{"formula": "non-crystalline In–Ga–Zn oxide with [In]:[Ga]:[Zn] = 2:1:2", "case": "O atom (neighbours Ga at 1.90 Å (which has 4 O), Zn at 2.07 Å (5 O), In at 2.08 Å (4 O), Zn at 2.08 Å (3 O); 2.57 Å from the defect) at interstitial H (charge -1; as H on metal; nearest metals Zn at 1.6 Å, In at 2.1 Å, In at 2.6 Å, In at 3.0 Å and In at 3.4 Å)", "xc": "r2SCAN ΔSCF", "remark": "not checked against measurements; a learned potential made the glass; usually not the lowest form at this charge; without the cell's charged background, about 0.2 eV higher per unit of positive charge", "core-level O 1s binding-energy shift (relative to its element's mean in the defect-free film) [eV]": -0.04}
{"formula": "SiC", "sg": "F-43m", "case": "interstitial H at the C core of the 30° Shockley partial, Burgers vector 1/6⟨112⟩, line along ⟨110⟩, glide plane (111), core structure: glide set, with its core atoms paired along the line, one defect per 12.3 Å of line", "xc": "DFT-r2SCAN", "remark": "this method missed its lab check in Si; the core shifts or is rebuilt, so it depends on the defects' spacing", "binding energy to the dislocation (positive if they attract, Fermi level 0.49 eV above the valence band) [eV]": 1.98, "binding energy to the dislocation (positive if they attract, Fermi level 1.72 eV above the valence band) [eV]": 2.80}
{"formula": "Ga vacancy decorated with 3 H atoms near the Al2SiO5/GaN(0001) interface", "case": "d = 3.5 Å into GaN, interface 1: Ga-polar GaN(0001)/Al2SiO5", "xc": "DFT-HSE06", "remark": "one site in one model; its depth differs with its charge; this method missed its lab check", "isotropic N-14 hyperfine coupling of the atom with the most spin (charge state +3) [MHz]": 30.0}
{"formula": "additional magnesium atom in the amorphous ZrSiO4 matrix", "case": "charge state q = +2, electron chemical potential at midgap, average over the cells' most stable sites", "xc": "DD-PBE0 on r2SCAN geometries", "remark": "not checked against measurements; a learned potential made the glass", "solution energy (against a free Mg atom) [eV]": -5.68}
{"formula": "zinc-blende InP", "sg": "F-43m", "case": "As on In's site, charge +2", "xc": "PBEsol (partly with r2SCAN force constants) + T-matrix", "remark": "not checked against measurements; the defect's scattering is probably a little low; a charged defect's resonance can depend on the cell's size", "lowest resonant phonon-scattering frequency (sharp or broad, from the scattering phase shifts) [THz]": 2.8}
{"formula": "hydroxylated monoclinic-phase ZrO2 (001), bridging OH site density 7.5 per nm²", "case": "reaction O-H* + O-HfCl3* → (O)2HfCl2* + HCl (later ligand exchange; following O-H* + HfCl4 → O-HfCl3* + HCl; the grafted Hf is bonded to two O and one OH of the surface), 1.07 nm² slab cell", "xc": "r2SCAN+rVV10", "remark": "this method missed its lab check on barriers; a lower path may exist; the path ends above the lowest product, and the step's own rise may be far lower; the saddle may be that of another motion", "overall barrier (largest rise from any state to a later one, desorption included) [eV]": 2.34}
{"formula": "cobalt aluminide", "sg": "Pm-3m", "case": "He_i defect, energetically preferred site, He with 2 neighboring Co", "xc": "DFT-r2SCAN", "remark": "run without spin, though r2SCAN would give the crystal moments", "Bader charge of He [e]": -0.22, "Bader volume of He [Å³]": 3.6}
{"formula": "amorphous In-Zn oxide (In:Zn = 1:5)", "case": "O atom (bonded to 5 Zn at 1.97 to 2.46 Å), defect-free, quenched sample 4", "xc": "LAK on r2SCAN geometries", "remark": "such values missed their lab check; a learned potential made the glass", "quadrupole coupling C_Q of ¹⁷O [MHz]": 1.80}
{"formula": "perovskite BaZrO3 supercell of 8 formula units with 1 Zr replaced by In and another 1 by Ta", "case": "lowest-energy arrangement found, stress-free relaxation, SG P-1, pseudocubic axes chosen so a ≤ b ≤ c, single domain at 0 K with strain fixed", "xc": "DFT-PBEsol", "remark": "not checked against measurements; its symmetry isn't settled", "permittivity between fields of ±1 MV/cm (along a)": 61.2, "polarization induced by 1 MV/cm (along a) [μC/cm²]": 5.33, "energy density stored at 1 MV/cm (along a) [J/cm³]": 2.64}
{"formula": "Al(hfac)(CH3)2* → Al(CH3)2* + hfac* on Cu(111)", "case": "hfac: hexafluoroacetylacetonate", "xc": "optB88-vdW//rev-vdW-DF2", "remark": "the same calculation in rev-vdW-DF2 missed its lab check; only an estimate, as no saddle converged", "activation barrier from the adsorbed reactant [eV]": 1.70, "energy of the transition state relative to the gas-phase reactant [eV]": 0.88}
{"formula": "Mg3CdTe4", "sg": "P-43m", "case": "Cu on Cd's site, an ordered alloy", "xc": "DFT-HSE06", "remark": "a charge may not be stable; this method missed its lab check", "highest stable charge [e]": 1}
{"formula": "pristine Mo(110)", "case": "band of the rock of CH2 bonded to C and Ru (mixed with the rock of CH3 bonded to C; the lower in wavenumber of 2 such; one mode per cell) at the reacting site after the step Ru(dmbd)(CO)3 → Ru(dmbd)(CO)2* + CO* (dmbd = 2,3-dimethylbutadiene), lateral cell size 1.1 nm²", "xc": "r2SCAN+rVV10", "remark": "such values missed their lab check in r2SCAN+rVV10; the product may have lower forms", "harmonic wavenumber [cm-1]": 995, "harmonic wavenumber with D in place of H [cm-1]": 764}
{"formula": "wurtzite AlN", "sg": "P63mc", "case": "O on N's site next to O on N's site, charge -1, spin 1/2, about C1 symmetry, nucleus: Al with 4 N at 1.85 to 1.90 Å, 5.32 Å from the atom with the most spin", "xc": "PBEsol on HSE06 geometries", "remark": "this charge is never the stable one; the isotropic part lacks core polarization", "isotropic ²⁷Al hyperfine coupling a [MHz]": 35.7, "axial ²⁷Al hyperfine coupling b (A∥ = a + 2b) [MHz]": 1.27}
{"formula": "IGZO", "sg": "P2/m", "case": "V_Ga-Sn_Ga associate, cation-ordered cell, M = 1 μB at charge +1, M = 2 μB at charge 0, metastable structure in charge state +1", "xc": "DFT-r2SCAN", "remark": "may be a broken-symmetry spin state; one charge is never the lowest (negative U); the spin is unsure; one charge would lose its carrier to a band; such energies were too low in their lab check", "vertical emission energy if radiative (electron capture at charge +1) [eV]": 1.53, "vertical photoionization energy (hole release from charge +1) [eV]": 0.26}
{"formula": "zinc-blende ZnS", "case": "V_Zn-Na_Zn associate, energetically preferred configuration in each charge state", "xc": "DFT-HSE06", "remark": "the pair may not be bound; not checked against measurements", "slope of the formation energy with tensile biaxial strain in the (001) plane (charge -3, Fermi level at the valence band top, minimum over orientations) [meV/%]": -33, "slope of the formation energy with tensile biaxial strain in the (001) plane (charge -3, Fermi level at the valence band top, maximum over orientations) [meV/%]": -12, "slope of the formation energy with tensile strain under uniaxial stress along [110] (charge -3, Fermi level at the valence band top, minimum over orientations) [meV/%]": -22, "slope of the formation energy with tensile strain under uniaxial stress along [110] (charge -3, Fermi level at the valence band top, maximum over orientations) [meV/%]": -1}
{"formula": "Si dangling bond (backed by three N) with the Si replaced by As, near the interface of Si3N4 on the polar faces of Al0.25Ga0.75N", "case": "a-Si3N4/Al0.25Ga0.75N(000-1) N-face, interface 2, 1.0 Å into the a-Si3N4", "xc": "DFT-r2SCAN", "remark": "one site in one model; the same calculation in HSE06 missed its lab check", "transition level above valence band of Al0.25Ga0.75N (0/-1) [eV]": 2.83}
{"formula": "product complex of the gas-phase protolysis NbCp(CO)4 + N2H4 → Nb(NH2NH)(CO)4 + CpH", "case": "in the singlet electronic state", "xc": "ωB97X-D3(BJ)", "H-C distance (bond that the reaction forms) [Å]": 1.10, "H-C Mayer bond order (bond that the reaction forms)": 0.92}
{"formula": "alpha-alumina", "case": "H_i-F_O associate, N↑ − N↓ equivalent to 1 μB at q = -1 and 0 μB at q = -2, higher-lying local minimum at q = -1", "xc": "DFT-r2SCAN", "remark": "one charge is never the lowest (negative U); it has rearranged away from the named sites; such energies were too low in their lab check", "vertical photoionization energy (electron release from charge -2) [eV]": 2.84, "vertical emission energy if radiative (hole capture at charge -2) [eV]": 4.31}
{"formula": "SiHCl3 adsorbed on GaN(0001), with NH2 on three in four of the top Ga atoms and NH3 on the rest", "case": "coverage 0.95 per nm², intact", "xc": "r2SCAN+rVV10", "remark": "not checked against measurements; the slab has an unscreened polarization field", "adsorption energy (negative if bound) [eV]": -0.40}
{"formula": "OsAl", "sg": "Pm-3m", "case": "La_Os defect, chemical potentials bounded by the elemental phases or spontaneous vacancy formation, competing compounds not considered", "xc": "PBEsol on r2SCAN geometries", "remark": "not checked against measurements", "solution energy (Os-rich, La from bulk La) [eV]": 2.78, "solution energy (Al-rich, La from bulk La) [eV]": 2.08}
{"formula": "anatase TiO2(001) hydroxylated to 4.7 terminal OH groups/nm²", "case": "surface O atom (bonded to 2 Ti, and to Si of the adsorbate; 1.1 Å below the adsorbate-free surface's top heavy atom) beside intact adsorbed SiF4, coverage = 0.78/nm2", "xc": "r2SCAN ΔSCF on r2SCAN+rVV10 geometries", "remark": "its lab check passed, but had no case like this; the real surface's full reconstruction is left out", "core-level O 1s binding energy (from the vacuum level of the adsorbate-free surface, calibrated to one measured line) [eV]": 536.87, "core-level O 1s binding-energy shift (relative to the substrate's own line) [eV]": 1.22, "initial-state part of the O 1s shift (relative to the substrate's own line) [eV]": 0.15, "final-state (screening) part of the O 1s shift (relative to the substrate's own line) [eV]": 1.07}
{"formula": "monolayer MoS2 with F substituting for S at 2.9 per nm²", "case": "recoil ejection of MoF from the surface, 11.29 eV recoil along the outward surface normal applied to MoF as a unit, bridging ligands included, 3 Mo-S, 2 Mo-F and 1 F-Mo surface bonds, Mo 1.51 Å beneath the topmost atom, 1.40 nm² supercell, T = 0 K, single MD trajectory, fragment taken as the kicked atoms with any ligands carried along, less any that detached", "xc": "r2SCAN molecular dynamics", "rise of the departing fragment (at 13.73 fs) [Å]": 0.56, "rise of the departing fragment (at 28.15 fs) [Å]": 1.02, "rise of the departing fragment (at 46.95 fs) [Å]": 1.53, "rise of the departing fragment (at 65.55 fs) [Å]": 2.01, "rise of the departing fragment (at 88.39 fs) [Å]": 2.55, "rise of the departing fragment (at 108.01 fs) [Å]": 3.00}
{"formula": "aqueous peracetic acid oxidizing the Si-Si bond of the SiGe model cluster SiF3-Si(GeH3)3", "case": "multistep oxidation in 1 M etchant with 3 extra explicit solvent waters", "xc": "r2SCAN-D4/SMD//B3LYP-D4", "remark": "this method missed its lab check", "Gibbs energy of the reactant complex relative to the separated reactants (25 °C) [kJ/mol]": 28.8, "Gibbs energy of the first transition state relative to the separated reactants (Si-O forms and H transfer, 25 °C) [kJ/mol]": 33.2, "Gibbs energy of the intermediate relative to the separated reactants (adduct, 25 °C) [kJ/mol]": 19.8, "Gibbs energy of the second transition state relative to the separated reactants (Si-O forms, Si-Si breaks, O-O breaks and H transfer, 25 °C) [kJ/mol]": 8.3, "Gibbs energy of the product complex relative to the separated reactants (25 °C) [kJ/mol]": -483.1}
{"formula": "SiCl4 adsorbed on Ni-terminated δ-Ni2Si(100) (axes b < a < c) precovered with 5.7 Cl per nm²", "case": "1.05 nm² cell", "xc": "rev-vdW-DF2", "remark": "this method missed its lab check on clean surfaces", "adsorption energy (negative if bound) [eV]": -0.68, "change in adsorption energy from the clean surface (positive if weaker) [eV]": 0.27}